Computed values

SiO₂(101) (α-cristobalite, 4.9 single silanols/nm²), band of the O-H stretch of hydrogen-bonded OH bonded to Hf and Si (one mode per cell) at the reacting site before the step O-HfCl3* + O → O-HfOCl2* + Cl (earlier: HfCl4 binds at O-H and loses Cl as HCl), 1.6 nm² cell by r2SCAN+rVV10 (remark: such values missed their lab check in r2SCAN+rVV10) => harmonic wavenumber 3537 cm-1, harmonic wavenumber with D in place of H 2576 cm-1